Computed values

| Compound | Space group | Method | Formation energy [eV atom⁻¹] |
|---|---|---|---|
| SnGePb14 | P-4m2 | DFT (PBE) | 0.2 |
| Tl2CdSnTe4 | I-42m | PET-MAD-S 1.6 (machine-learned potential) | -0.4 |